First-principles data

Q: What does DFT-r2SCAN give for Cu3Au-type MgPt3(311) surface (thickness t = 10.6 Å)?
A: The mean distance to the nearest neighbour is 2.706 Å, the distance between the film's outermost nuclei is 9.419 Å and the shortest distance between two atoms is 2.670 Å.

Q: What does DFT-HSE06 give for the (110) surface of Hf3Pd5 (P4/mmm) (9.6 Å film)?
A: The density of states within about 0.2 eV of the Fermi level is 0.487 states/eV per atom.

Task: estimate the DFT-HSE06 result for the point defect P_S in Ag2Al2STe3 (C2) (site fraction 1/6).
Answer: calculated widest gap near the Fermi level 1.841 eV and calculated gap between filled and empty levels 0.000 eV

Task: estimate the DFT-r2SCAN result for LaZn2As2 (P-3m1).
Answer: density of states within about 0.2 eV of the Fermi level 0.363 states/eV per atom

Q: What does HSE12 give for W substituting for Bi in La2BiSbTe2 (P-4m2) (1 in 4)?
A: The calculated gap between filled and empty levels is 0.000 eV and the largest spin moment on one atom is 3.029 μB.

Task: estimate the DFT-PBEsol result for the point defect Vac_Ni^{0} in LaNiAgSi2 (P4/nmm) (relative to the pure elements, supercell of 30 atoms).
Answer: formation energy 2.45 eV

Q: What does HSE12s+SOC give for the (100) surface of NaAuSe2 (P21/c) (13.6 Å film)?
A: The calculated band gap is 1.52 eV.

Task: estimate the SCAN result for Ti2RhSi2 (P4/mbm).
Answer: density of states within about 0.4 eV of the Fermi level 0.493 states/eV per atom

Q: What does DFT-HSE06 give for Y3CuSnSeS6 (P63) (far pair)?
A: The calculated widest gap near the Fermi level is 2.602 eV, the calculated gap between filled and empty levels is 2.602 eV and the interaction energy of the pair (negative for attraction) is -0.049 eV.

Task: estimate the DFT-r2SCAN result for the point defect Ga_Mn in In2MnZnF6 (Fm-3m) (site fraction 1/4) (remark: doubtful: the moment doesn't fit the electron count, so bands are partly filled on this k-mesh).
Answer: net spin moment of the cell 14.89 μB and largest spin moment on one atom 4.418 μB

Q: What does DFT-HSE06 give for the point defect H_i^{0} in filled β-Mn-type Mo3Ni2N (periodic cell with 24 atoms)?
A: The density of states within about 0.4 eV of the Fermi level is 0.372 states/eV per atom.

Q: What does DFT-r2SCAN give for the point defect Cd_Pd (next to 2 Ga, 2 Ge and 7 Pd) in Pd8GaGe2 (Immm) (doped with 4.17% cadmium)?
A: The lattice constant a is 3.949 Å, the lattice constant b is 7.168 Å, the lattice constant c is 11.83 Å, the mean distance from the doped site to its 11 nearest neighbours is 2.848 Å and the change in volume per atom is 1.222 %.

Q: What does PET-OMat-S (machine-learned potential) give for Y3Au2Ga (P4/mmm)?
A: The shear modulus (Hill average) is 30.34 GPa, the Young's modulus (Hill average) is 80.12 GPa, the elastic constant C11 is 101.5 GPa, the elastic constant C12 is 64.02 GPa, the elastic constant C13 is 56.92 GPa and the elastic constant C33 is 109.6 GPa.

Q: What does DFT-r2SCAN give for MgHg4Se5 (I-4m2)?
A: The volume is 29.0 Å³/atom.

Q: What does DFT-HSE06 give for the point defect Al_In in La3RhPt2In3 (P31m) (site fraction 1/9)?
A: The substitution energy is -0.20 eV.

Task: estimate the MS-B86bl result for a neutral Sb vacancy (next to 3 Sn) in BaGaSnSb3 (P21/m) (24-atom cell, from the pure elements) (remark: doubtful: it includes the strain energy of another functional's geometry).
Answer: formation energy 1.02 eV